Relaxed structures from a DFT study of these cases:
- P on Si's site with added H near the interface of SiO2 on Si(001)
- P on Si's site near the interface of SiO2 on Si(001)

They can include metastable forms and reference structures, such as a clean host or a free molecule. Learned potentials proposed many of the starting structures, and made any amorphous part.

A periodic cell (H7O86PSi165, charge +2), relaxed in r2SCAN:
259
Lattice="12.1738 0 0 0 12.1738 0 -0.3008 0.1299 29.8115" pbc="T T T"
O 0.971 8.322 0.004
O 5.976 6.066 0.103
Si 9.368 11.245 0.093
O 3.819 1.391 0.221
Si 2.466 8.945 0.385
Si 2.268 0.928 0.519
O 10.415 10.07 0.462
Si 4.485 5.552 0.621
Si 11.73 7.668 0.615
Si 7.12 10.563 0.604
Si 5.301 1.925 0.686
Si 11.911 3.905 0.715
Si 7.468 6.616 0.653
Si 9.561 3.274 0.876
O 9.893 0.278 1.026
Si 2.327 10.983 1.673
Si 3.522 7.336 1.825
Si 6.123 0.071 1.909
Si 1.117 2.435 1.942
Si 7.202 8.589 1.918
Si 10.904 9.424 1.907
Si 8.418 4.96 2.021
Si 12.106 5.862 1.979
Si 4.826 3.738 2.067
Si 9.665 1.386 2.208
Si 0.514 10.417 3.139
Si 4.183 11.553 3.126
Si 5.331 8.006 3.235
Si 2.921 3.139 3.306
Si 1.763 6.638 3.253
Si 9.037 9.092 3.317
Si 7.805 0.685 3.423
Si 11.584 1.782 3.439
Si 6.647 4.284 3.402
Si 10.248 5.554 3.373
Si 3.566 1.213 4.541
Si 1.131 8.558 4.527
Si 5.995 6.173 4.641
Si 4.754 9.799 4.624
Si 10.88 3.68 4.684
Si 2.365 4.912 4.724
Si 9.648 7.343 4.747
Si 8.444 10.961 4.666
Si -0.046 12.106 4.709
Si 7.206 2.477 4.779
Si 1.798 0.591 5.984
Si 5.332 1.834 6.016
Si 4.199 5.527 6.04
Si 11.519 7.998 5.989
Si 2.929 9.157 5.968
Si 6.596 10.368 6.004
Si 10.266 11.56 6.044
Si 9.064 3.075 6.064
Si 0.506 4.309 6.05
Si 7.803 6.74 6.06
Si 1.167 2.427 7.333
Si 9.638 1.233 7.394
Si 4.766 3.67 7.379
Si 8.398 4.883 7.408
Si 12.092 6.175 7.363
Si 3.558 7.349 7.378
Si 7.194 8.557 7.41
Si 10.874 9.759 7.416
Si 2.36 10.965 7.377
Si 5.98 12.189 7.374
Si 7.809 0.624 8.739
Si 11.516 1.776 8.691
Si 2.946 3.073 8.749
Si 10.225 5.593 8.703
Si 0.53 10.395 8.749
Si 4.171 11.571 8.747
Si 6.577 4.272 8.766
Si 1.738 6.732 8.755
Si 5.381 7.939 8.77
Si 9.041 9.137 8.764
H 0.221 4.207 8.968
P 11.288 3.815 9.823
Si 3.577 1.246 10.09
Si 7.245 2.461 10.108
Si 2.411 4.915 10.127
Si 5.993 6.101 10.138
Si 1.126 8.559 10.099
Si 4.782 9.765 10.12
Si 8.437 10.986 10.105
Si -0.07 12.212 10.144
Si 9.625 7.314 10.169
Si 1.763 0.659 11.495
Si 5.389 1.85 11.47
Si 8.996 3.088 11.53
Si 0.642 4.302 11.544
Si 4.192 5.512 11.54
Si 7.804 6.691 11.526
Si 11.486 7.936 11.466
Si 2.952 9.139 11.453
Si 6.611 10.393 11.469
Si 10.257 11.614 11.47
Si 9.711 1.295 12.825
Si -0.058 6.118 12.837
Si 7.18 8.555 12.81
Si 10.832 9.764 12.789
Si 2.337 10.958 12.78
Si 6.007 12.225 12.831
Si 1.187 2.46 12.919
Si 4.813 3.648 12.861
Si 8.446 4.888 12.936
Si 3.53 7.353 12.871
Si 8.991 9.2 14.14
Si 0.505 10.326 14.112
Si 4.143 11.553 14.149
Si 7.823 0.761 14.172
Si 11.494 1.907 14.249
Si 10.346 5.513 14.22
Si 5.371 7.981 14.191
Si 3.053 3.021 14.309
Si 6.565 4.23 14.307
Si 1.739 6.692 14.267
Si 8.379 11.075 15.444
Si -0.101 12.153 15.439
Si 5.974 6.172 15.522
Si 9.715 7.408 15.462
Si 3.6 1.104 15.639
Si 2.509 4.896 15.627
Si 1.047 8.544 15.576
Si 4.777 9.788 15.569
Si 10.928 3.719 15.668
Si 7.156 2.402 15.764
Si 7.943 6.595 16.686
Si 1.775 0.11 16.832
Si 2.828 9.354 16.845
Si 6.446 10.938 16.796
Si 10.279 11.446 16.754
Si 8.894 3.556 16.92
Si 11.249 8.464 16.919
Si 5.538 1.062 17.021
Si 0.688 4.335 16.959
Si 4.304 5.575 17.049
O 8.288 5.063 17.144
O 10.732 9.962 17.268
O 2.314 10.824 17.331
O 0.411 5.803 17.603
H 4.797 4.339 17.728
H 10.031 0.16 17.919
O 7.852 7.628 17.938
O 1.268 0.784 18.216
O 1.042 3.364 18.216
O 3.058 8.42 18.177
O 6.911 10.168 18.176
O 9.241 3.099 18.448
O 11.344 7.847 18.42
Si 4.143 7.31 18.686
Si 7.033 8.687 18.84
Si 11.721 6.345 18.864
O 10.386 5.457 18.978
O 5.532 8.101 18.953
Si 1.589 2.108 19.076
Si 4.609 1.361 19.233
O 3.202 2.209 19.243
Si 9.684 4.15 19.62
O 4.328 12.028 19.797
O 5.63 2.151 20.204
O 0.437 6.325 20.186
O 3.722 6.726 20.155
O 7.826 8.825 20.229
O 8.409 4.653 20.44
O 0.8 1.985 20.477
O 10.783 3.425 20.512
H 2.143 11.005 20.586
O 6.071 5.724 20.797
O 10.598 0.879 21.137
O 8.01 1.484 21.066
H 2.424 7.962 21.127
O 8.721 11.155 21.122
Si 3.47 11.39 21.056
Si 11.545 2.2 21.21
Si 4.715 6.36 21.414
Si 6.567 2.04 21.524
Si 7.275 4.936 21.535
Si 9.114 0.45 21.647
Si 8.13 9.713 21.554
Si 0.55 6.934 21.681
O 4.226 10.1 21.67
O 1.727 8.031 21.787
O 6.742 3.528 22.133
O 11.326 7.641 22.056
O 3.361 0.358 22.199
O 5.085 7.708 22.208
O 4.009 5.248 22.341
O 6.734 9.839 22.345
O 9.212 9.043 22.523
O 5.876 1.077 22.638
O 0.784 5.659 22.647
Si 5.246 9.269 22.599
O 11.778 2.647 22.743
O 7.784 5.859 22.763
Si 4.349 1.138 23.21
O 3.909 2.686 23.168
O 9.971 4.575 23.203
Si 10.405 8.238 23.227
O 9.021 0.548 23.261
Si 3.879 4.229 23.595
Si 10.996 3.515 23.868
Si 8.961 5.659 23.859
O 9.748 7.042 24.112
Si 1.078 5.298 24.187
O 11.305 9.149 24.225
O 4.975 9.435 24.196
O 2.458 4.491 24.305
O 11.287 0.236 24.46
Si 9.84 0.939 24.589
O 4.252 0.45 24.68
O 5.047 4.505 24.691
O 10.089 2.526 24.763
O -0.095 4.325 24.754
O 1.144 6.665 25.03
O 1.697 11.999 24.956
O 4.808 7.05 25.131
O 8.383 5.114 25.258
Si 5.435 8.505 25.446
O 7.062 8.488 25.593
Si 0.219 12.159 25.597
Si 11.185 9.383 25.832
Si 3.088 12.278 25.752
O 9.044 0.445 25.884
Si 4.948 5.619 25.861
O 9.59 9.433 26.089
O -0.24 10.755 26.302
Si 1.116 7.379 26.475
O 2.26 8.524 26.501
O 0.31 1.323 26.556
O 11.863 8.139 26.643
Si 8.075 9.259 26.603
O 2.912 1.399 26.724
Si 7.747 5.064 26.73
O 3.309 11.011 26.73
O 3.678 5.261 26.776
O 6.281 5.739 26.76
O 7.451 10.739 26.823
O 4.822 8.974 26.877
O 7.46 3.539 27.169
Si 3.326 9.482 27.241
Si 8.269 12.089 27.171
Si 1.555 1.935 27.435
O 1.744 3.554 27.61
O 1.379 6.215 27.597
O 7.255 1.018 27.762
Si 2.469 5.011 27.802
O 8.735 5.85 27.758
O 8.177 8.46 28.009
Si 7.282 2.506 28.384
O 9.327 11.739 28.35
Si 8.742 7.139 28.766
O 3.026 9.381 28.841
O 1.272 1.222 28.874
H -0.152 4.277 29.123
O 5.895 2.619 29.238
H 6.018 10.474 29.184
O 8.558 2.78 29.339
O 3.147 5.151 29.279
O 10.269 7.402 29.317

A periodic cell (H7O86PSi165, charge +2), relaxed in r2SCAN:
259
Lattice="12.1738 0 0 0 12.1738 0 -0.3008 0.1299 29.8115" pbc="T T T"
O 0.964 8.33 0.001
O 5.958 6.083 0.097
Si 9.349 11.249 0.094
O 3.804 1.386 0.221
Si 2.461 8.954 0.388
Si 2.251 0.926 0.521
O 10.396 10.076 0.463
Si 4.471 5.558 0.622
Si 7.451 6.626 0.647
Si 11.725 7.672 0.61
Si 7.103 10.567 0.614
Si 5.284 1.926 0.684
Si 11.895 3.913 0.712
Si 9.546 3.283 0.869
O 9.873 0.283 1.027
Si 2.313 10.984 1.669
Si 3.514 7.346 1.817
Si 6.105 0.082 1.912
Si 1.102 2.438 1.93
Si 7.196 8.593 1.923
Si 10.888 9.42 1.901
Si 8.396 4.969 2.009
Si 12.099 5.868 1.971
Si 4.815 3.743 2.055
Si 9.645 1.397 2.201
Si 0.498 10.399 3.136
Si 4.164 11.564 3.135
Si 1.759 6.649 3.249
Si 5.321 8.015 3.235
Si 2.908 3.147 3.29
Si 9.029 9.101 3.324
Si 7.792 0.693 3.424
Si 11.568 1.789 3.427
Si 6.633 4.293 3.396
Si 10.225 5.574 3.353
Si 3.533 1.236 4.543
Si 1.115 8.548 4.543
Si 10.834 3.689 4.649
Si 5.994 6.184 4.638
Si 4.744 9.811 4.621
Si 2.374 4.922 4.703
Si 8.427 10.97 4.665
Si 12.083 12.091 4.678
Si 7.183 2.487 4.772
Si 9.643 7.349 4.751
Si 1.753 0.55 5.957
Si 5.32 1.825 6.015
Si 0.478 4.368 5.977
Si 4.195 5.555 6.035
Si 11.506 7.973 6.022
Si 2.922 9.17 5.966
Si 6.585 10.367 6.006
Si 10.249 11.555 6.048
Si 9.044 3.079 6.063
Si 7.803 6.746 6.064
Si 0.833 2.377 7.137
Si 4.85 3.71 7.349
Si 9.605 1.23 7.391
Si 8.44 4.902 7.414
Si -0.069 6.14 7.411
Si 3.573 7.378 7.378
Si 7.2 8.565 7.413
Si 10.867 9.758 7.423
Si 2.344 10.97 7.393
Si 5.972 12.19 7.374
H 2.037 2.751 8.091
Si 7.794 0.618 8.745
Si 1.758 6.765 8.744
Si 4.17 11.575 8.746
Si 11.407 1.848 8.778
Si 6.63 4.297 8.781
Si 10.269 5.528 8.768
Si 5.387 7.954 8.776
Si 9.039 9.136 8.774
Si 0.513 10.412 8.757
Si 3.277 3.191 8.98
Si -0.069 0.065 10.148
Si 7.254 2.463 10.11
P 10.893 3.708 10.117
Si 5.977 6.111 10.148
Si 1.117 8.575 10.11
Si 4.784 9.777 10.132
Si 8.437 10.988 10.116
Si 3.62 1.211 10.165
Si 2.364 4.979 10.164
Si 9.631 7.308 10.169
Si 1.754 0.675 11.511
Si 5.446 1.859 11.506
Si 9.075 3.11 11.487
Si 0.555 4.281 11.494
Si 7.801 6.694 11.532
Si 11.476 7.945 11.473
Si 2.948 9.152 11.459
Si 6.611 10.405 11.481
Si 10.258 11.629 11.473
Si 4.179 5.527 11.578
Si 9.706 1.302 12.841
Si -0.055 6.12 12.825
Si 7.186 8.565 12.816
Si 10.833 9.778 12.795
Si 2.336 10.968 12.794
Si 1.178 2.483 12.918
Si 4.813 3.652 12.883
Si 8.457 4.891 12.934
Si 3.533 7.38 12.893
Si 6.017 12.221 12.87
Si 8.99 9.214 14.146
Si 0.501 10.334 14.115
Si 7.843 0.771 14.187
Si 11.498 1.915 14.249
Si 10.354 5.524 14.22
Si 5.378 7.997 14.203
Si 4.145 11.565 14.158
Si 3.05 3.027 14.311
Si 6.59 4.233 14.304
Si 1.737 6.694 14.267
Si -0.097 12.162 15.446
Si 5.984 6.176 15.515
Si 9.721 7.419 15.462
Si 8.38 11.086 15.462
Si 2.509 4.901 15.629
Si 1.047 8.548 15.576
Si 4.779 9.8 15.583
Si 3.591 1.111 15.652
Si 10.927 3.727 15.668
Si 7.156 2.404 15.779
Si 7.947 6.606 16.683
Si 1.775 0.115 16.837
Si 2.83 9.356 16.841
Si 6.446 10.951 16.806
Si 10.285 11.455 16.758
Si 8.894 3.565 16.923
Si 11.254 8.472 16.919
Si 5.539 1.069 17.028
Si 0.687 4.338 16.96
Si 4.314 5.577 17.043
O 8.293 5.075 17.145
O 10.742 9.971 17.273
O 2.312 10.824 17.331
O 0.411 5.804 17.607
H 4.8 4.338 17.72
H 10.042 0.17 17.923
O 7.854 7.647 17.928
O 1.261 0.78 18.224
O 1.034 3.361 18.213
O 3.058 8.418 18.172
O 6.903 10.179 18.188
O 9.243 3.11 18.45
O 11.348 7.853 18.419
Si 4.144 7.31 18.682
Si 7.032 8.695 18.841
Si 11.722 6.352 18.866
O 10.386 5.467 18.985
O 5.534 8.099 18.953
Si 1.583 2.107 19.078
Si 4.604 1.365 19.235
O 3.196 2.211 19.242
Si 9.682 4.16 19.624
O 4.323 12.032 19.8
O 3.719 6.725 20.15
O 5.62 2.158 20.208
O 0.439 6.334 20.187
O 7.827 8.825 20.229
O 8.405 4.659 20.441
O 0.794 1.99 20.48
O 10.779 3.433 20.518
H 2.135 11.013 20.585
O 6.066 5.726 20.8
O 10.59 0.885 21.138
O 8.001 1.484 21.064
H 2.415 7.981 21.133
O 8.717 11.157 21.126
Si 3.463 11.395 21.056
Si 11.539 2.204 21.213
Si 4.707 6.361 21.412
Si 6.56 2.043 21.526
Si 7.271 4.94 21.537
Si 9.107 0.454 21.648
Si 8.124 9.715 21.554
Si 0.545 6.939 21.684
O 4.215 10.102 21.671
O 1.722 8.037 21.798
O 6.74 3.53 22.135
O 11.318 7.643 22.056
O 3.354 0.361 22.201
O 5.073 7.711 22.206
O 3.999 5.251 22.34
O 6.724 9.84 22.339
O 9.203 9.044 22.528
O 5.868 1.082 22.641
O 0.777 5.663 22.649
Si 5.237 9.272 22.598
O 11.772 2.649 22.748
O 7.778 5.864 22.765
Si 4.341 1.143 23.211
O 3.901 2.691 23.168
O 9.963 4.577 23.206
Si 10.398 8.24 23.229
O 9.011 0.556 23.261
Si 3.87 4.233 23.595
Si 10.989 3.518 23.871
Si 8.954 5.662 23.861
O 9.743 7.045 24.115
Si 1.07 5.302 24.188
O 11.298 9.151 24.226
O 4.968 9.438 24.194
O 2.45 4.495 24.306
O 11.276 0.237 24.461
Si 9.83 0.944 24.59
O 4.242 0.456 24.682
O 5.038 4.511 24.691
O 10.082 2.529 24.768
O -0.102 4.33 24.756
O 1.136 6.67 25.032
O 1.687 12.004 24.956
O 4.793 7.055 25.133
O 8.375 5.118 25.26
Si 5.424 8.509 25.446
O 7.053 8.489 25.593
Si 0.208 12.163 25.598
Si 11.176 9.386 25.832
Si 3.077 12.283 25.753
O 9.033 0.449 25.884
Si 4.936 5.624 25.862
O 9.58 9.438 26.087
O -0.249 10.758 26.303
Si 1.106 7.383 26.476
O 2.25 8.528 26.507
O 0.298 1.326 26.556
O 11.853 8.143 26.644
Si 8.066 9.262 26.601
O 2.9 1.403 26.727
Si 7.734 5.069 26.73
O 3.299 11.015 26.729
O 3.667 5.261 26.778
O 6.269 5.747 26.759
O 7.438 10.742 26.82
O 4.813 8.98 26.877
O 7.442 3.544 27.167
Si 3.318 9.488 27.243
Si 8.254 12.093 27.168
Si 1.542 1.937 27.438
O 1.731 3.556 27.615
O 1.368 6.217 27.597
O 7.239 1.022 27.758
Si 2.457 5.013 27.803
O 8.722 5.853 27.762
O 8.169 8.466 28.008
Si 7.265 2.509 28.381
O 9.307 11.743 28.352
Si 8.732 7.144 28.765
O 3.02 9.392 28.842
O 1.256 1.221 28.875
H -0.169 4.285 29.12
O 5.88 2.62 29.237
H 5.999 10.474 29.196
O 8.542 2.784 29.335
O 3.133 5.155 29.281
O 10.261 7.403 29.315

A periodic cell (H7O86PSi165, charge +2), relaxed in r2SCAN:
259
Lattice="12.1738 0 0 0 12.1738 0 -0.3008 0.1299 29.8115" pbc="T T T"
O 5.963 6.064 0.096
Si 9.355 11.245 0.094
O 3.801 1.377 0.213
Si 2.459 8.947 0.385
Si 2.248 0.919 0.521
O 10.406 10.075 0.465
Si 4.473 5.546 0.62
Si 7.453 6.613 0.647
Si 11.725 7.671 0.612
Si 7.107 10.56 0.608
Si 5.281 1.915 0.679
Si 11.897 3.903 0.712
Si 9.549 3.275 0.874
O 9.878 0.282 1.022
Si 2.311 10.976 1.668
Si 3.509 7.336 1.808
Si 6.1 0.07 1.905
Si 1.102 2.43 1.933
Si 7.193 8.583 1.911
Si 10.898 9.423 1.906
Si 8.404 4.96 2.015
Si 12.095 5.862 1.966
Si 4.809 3.73 2.052
Si 9.649 1.388 2.204
Si 4.158 11.556 3.133
Si 1.754 6.639 3.24
Si 5.312 8.01 3.218
Si 0.503 10.41 3.151
Si 2.906 3.137 3.296
Si 9.027 9.085 3.31
Si 7.788 0.68 3.413
Si 11.571 1.778 3.434
Si 6.629 4.282 3.387
Si 10.237 5.553 3.364
Si 3.525 1.22 4.55
Si 1.111 8.539 4.534
Si 5.97 6.176 4.614
Si 4.737 9.799 4.613
Si 8.42 10.95 4.645
Si 10.859 3.676 4.668
Si 2.356 4.917 4.7
Si 9.641 7.338 4.743
Si 12.113 12.105 4.708
Si 7.177 2.474 4.76
Si 1.758 0.607 6.014
Si 5.313 1.826 6.005
Si 9.041 3.064 6.039
Si 0.506 4.305 6.014
Si 4.185 5.53 6.021
Si 7.774 6.746 6.024
Si 11.505 7.964 6.017
Si 2.914 9.157 5.958
Si 6.58 10.358 5.996
Si 10.245 11.532 6.016
Si 9.608 1.201 7.345
Si 1.127 2.479 7.356
Si 4.752 3.673 7.356
Si 8.361 4.889 7.356
Si -0.071 6.113 7.383
Si 3.557 7.356 7.362
Si 7.191 8.553 7.4
Si 10.868 9.752 7.415
Si 2.348 10.967 7.372
Si 5.963 12.183 7.359
Si 7.798 0.605 8.719
Si 11.45 1.8 8.67
Si 2.951 3.062 8.735
Si 6.565 4.267 8.745
Si 10.191 5.55 8.671
Si 1.74 6.757 8.743
Si 0.518 10.418 8.746
Si 4.161 11.564 8.74
Si 5.374 7.939 8.76
Si 9.037 9.124 8.761
P 10.588 3.601 9.874
Si -0.088 0.071 10.142
Si 3.563 1.239 10.087
Si 7.183 2.433 10.077
Si 2.44 4.931 10.072
Si 5.986 6.096 10.122
Si 1.124 8.578 10.094
Si 4.783 9.765 10.116
Si 8.428 10.977 10.099
Si 9.627 7.289 10.157
H 11.735 3.976 10.717
Si 1.76 0.665 11.484
Si 5.378 1.836 11.458
Si 8.979 3.07 11.467
Si 7.799 6.686 11.522
Si 11.488 7.937 11.452
Si 2.952 9.147 11.451
Si 6.606 10.394 11.466
Si 10.25 11.611 11.456
Si 4.203 5.509 11.569
Si 1.005 4.423 11.797
Si 9.716 1.292 12.817
Si 7.192 8.559 12.804
Si 10.838 9.765 12.781
Si 2.343 10.967 12.784
Si 6.006 12.223 12.836
Si 4.837 3.634 12.872
Si 8.472 4.886 12.917
Si -0.015 6.177 12.882
Si 3.548 7.372 12.876
Si 1.266 2.436 12.985
Si 9 9.2 14.132
Si 0.51 10.327 14.101
Si 7.843 0.765 14.159
Si 11.51 1.919 14.238
Si 10.375 5.502 14.223
Si 5.391 7.989 14.197
Si 4.155 11.559 14.152
Si 6.613 4.219 14.299
Si 1.796 6.723 14.32
Si 3.128 3.011 14.366
Si 8.388 11.08 15.434
Si -0.085 12.155 15.431
Si 5.996 6.163 15.505
Si 9.732 7.408 15.452
Si 1.058 8.57 15.598
Si 4.791 9.795 15.577
Si 3.633 1.088 15.681
Si 10.948 3.714 15.675
Si 2.542 4.895 15.653
Si 7.175 2.386 15.772
Si 7.96 6.588 16.677
Si 10.287 11.454 16.738
Si 1.787 0.118 16.836
Si 6.471 10.936 16.8
Si 8.908 3.547 16.921
Si 11.253 8.472 16.92
Si 2.85 9.368 16.858
Si 5.577 1.047 17.046
Si 0.707 4.34 16.971
O 8.304 5.057 17.132
Si 4.346 5.576 17.061
O 10.731 9.969 17.264
O 2.33 10.834 17.35
O 0.415 5.81 17.6
H 4.837 4.341 17.741
H 10.04 0.174 17.898
O 7.865 7.619 17.929
O 1.248 0.795 18.207
O 1.058 3.377 18.233
O 3.08 8.42 18.179
O 6.941 10.159 18.173
O 9.254 3.098 18.449
O 11.341 7.85 18.419
Si 4.166 7.313 18.691
Si 7.058 8.681 18.84
Si 11.724 6.35 18.863
O 10.394 5.456 18.975
O 5.555 8.104 18.962
Si 1.595 2.104 19.081
Si 4.622 1.349 19.244
O 3.21 2.187 19.234
Si 9.694 4.149 19.623
O 4.343 12.015 19.806
O 5.626 2.151 20.22
O 0.442 6.333 20.183
O 3.734 6.724 20.154
O 7.858 8.815 20.225
O 8.417 4.65 20.439
O 0.809 1.981 20.483
O 10.797 3.427 20.512
H 2.145 11.013 20.585
O 6.079 5.715 20.798
O 10.601 0.881 21.135
O 8.01 1.474 21.062
H 2.427 7.972 21.138
O 8.734 11.149 21.125
Si 3.475 11.383 21.061
Si 11.552 2.198 21.214
Si 4.722 6.351 21.416
Si 6.573 2.035 21.534
Si 7.285 4.932 21.537
Si 9.12 0.447 21.648
Si 8.139 9.708 21.553
Si 0.55 6.937 21.682
O 4.216 10.084 21.672
O 1.725 8.037 21.792
O 6.758 3.523 22.138
O 11.323 7.641 22.054
O 3.373 0.351 22.204
O 5.09 7.699 22.21
O 4.01 5.24 22.336
O 6.731 9.836 22.321
O 9.208 9.038 22.536
O 5.884 1.075 22.65
O 0.785 5.66 22.644
Si 5.249 9.262 22.597
O 11.783 2.645 22.747
O 7.792 5.86 22.762
Si 4.354 1.135 23.218
O 3.912 2.682 23.167
O 9.97 4.567 23.205
Si 10.406 8.233 23.232
O 9.023 0.551 23.259
Si 3.88 4.225 23.594
Si 10.998 3.511 23.872
Si 8.963 5.654 23.863
O 9.756 7.034 24.117
Si 1.078 5.299 24.185
O 11.307 9.146 24.227
O 4.984 9.433 24.193
O 2.456 4.488 24.298
O 11.287 0.229 24.456
Si 9.842 0.935 24.59
O 4.253 0.451 24.687
O 5.046 4.505 24.688
O 10.094 2.521 24.767
O -0.094 4.328 24.753
O 1.146 6.667 25.026
O 1.697 11.996 24.955
O 4.801 7.049 25.129
O 8.379 5.11 25.259
Si 5.435 8.502 25.447
O 7.063 8.482 25.592
Si 0.218 12.156 25.596
Si 11.185 9.38 25.834
Si 3.085 12.277 25.757
O 9.044 0.44 25.883
Si 4.942 5.619 25.861
O 9.589 9.428 26.087
O -0.241 10.753 26.303
Si 1.116 7.377 26.474
O 2.26 8.521 26.502
O 0.305 1.32 26.551
O 11.862 8.135 26.642
Si 8.073 9.257 26.602
O 2.905 1.395 26.73
Si 7.74 5.064 26.732
O 3.309 11.008 26.729
O 3.671 5.254 26.771
O 6.276 5.742 26.757
O 7.446 10.737 26.813
O 4.822 8.973 26.876
O 7.448 3.54 27.17
Si 3.326 9.48 27.244
Si 8.262 12.087 27.168
Si 1.546 1.93 27.439
O 1.735 3.549 27.609
O 1.374 6.21 27.591
O 7.247 1.018 27.752
Si 2.463 5.005 27.799
O 8.729 5.852 27.757
O 8.17 8.462 28.009
Si 7.267 2.503 28.382
O 9.314 11.735 28.35
Si 8.734 7.14 28.767
O 3.023 9.384 28.84
O 1.253 1.215 28.873
H -0.168 4.272 29.119
O 5.878 2.608 29.231
H 6.011 10.468 29.184
O 8.541 2.777 29.34
O 3.138 5.145 29.274
O 10.26 7.407 29.316
O 0.663 8.453 29.806
